When In6Te2Se3S (space group Cm) is calculated with PBEsol+D3(BJ) (remark: doubtful: it includes the strain energy of another functional's geometry), the mixing energy relative to In6Se5S and In6Te5S in the Cm structure is 8.448 meV per atom.